Simulation summary

| crystal | symmetry | case | method | remark | result |
|---|---|---|---|---|---|
| BaCaFeN2 | C2/m | - | PBEsol+DMFT | not the ground state | largest long-lived d-shell local moment in the paramagnetic state 2.822 μB; maximum short-time (τ = 0) d-shell moment 3.033 μB |
| Ba2TiMnSe6 | - | (10-10) film, about 12 Å thick | PBEsol+DMFT | not the ground state | largest long-lived d-shell local moment in the paramagnetic state 2.961 μB; maximum short-time (τ = 0) d-shell moment 3.230 μB |
| BaMnRhAs2 | I-4m2 | - | PBEsol+DMFT | - | largest long-lived d-shell local moment in the paramagnetic state 2.349 μB; maximum short-time (τ = 0) d-shell moment 2.912 μB |
| L10 PtCo | - | Al substituting for Co, 1/16 substitution | PBEsol+DMFT | - | largest long-lived d-shell local moment in the paramagnetic state 1.538 μB; maximum short-time (τ = 0) d-shell moment 1.877 μB |
| MnBa3N3 (0001) | #176 | 10.9 Å thick film | PBEsol+DMFT | - | largest long-lived d-shell local moment in the paramagnetic state 1.855 μB; maximum short-time (τ = 0) d-shell moment 2.343 μB |
| rock-salt MnN | Fm-3m | Bi substituting for Mn, 1 in 16 | PBEsol+DMFT | not the ground state | largest long-lived d-shell local moment in the paramagnetic state 3.926 μB; maximum short-time (τ = 0) d-shell moment 4.074 μB |
| full-Heusler GaCo2V | - | - | PBEsol+DMFT | - | largest long-lived d-shell local moment in the paramagnetic state 0.586 μB; maximum short-time (τ = 0) d-shell moment 1.832 μB |
| VNbRb2O2I8 | #2 | - | PBEsol+DMFT | - | largest long-lived d-shell local moment in the paramagnetic state 1.327 μB; maximum short-time (τ = 0) d-shell moment 2.002 μB; m*/m_band 2.357 |
| SnIn2MnO6 | #146 | - | PBEsol+DMFT | - | largest long-lived d-shell local moment in the paramagnetic state 4.831 μB; maximum short-time (τ = 0) d-shell moment 4.848 μB |
| FeSn2 | I4/mcm | - | PBEsol+DMFT | not the ground state | largest long-lived d-shell local moment in the paramagnetic state 1.465 μB; maximum short-time (τ = 0) d-shell moment 2.158 μB; m*/m_band 3.986 |
| MoNb (1 1 1) | #227 | 11.1 Å thick film | PBEsol+DMFT | - | largest long-lived d-shell local moment in the paramagnetic state 0.179 μB; maximum short-time (τ = 0) d-shell moment 1.815 μB; m*/m_band 1.118 |
| V4SiSe8 | #216 | - | PBEsol+DMFT | - | largest long-lived d-shell local moment in the paramagnetic state 0.865 μB; maximum short-time (τ = 0) d-shell moment 2.005 μB; m*/m_band 2.138 |